Within rev-vdW-DF2, O diffusion along the coincidence interface of Rh(111) with two sheets of graphene (near-coincidence match of 13:16 surface cells, in-plane rotation 13.9°, misfit accommodated by straining graphene -1.6% and -1.6%) (remark: the same calculation in r2SCAN missed its lab check; an idealized interface) is found to have an energy of the substitutional O above the most stable state of O there of 1.51 eV and an energy of the interstitial O above the most stable state of O there of 0.00 eV.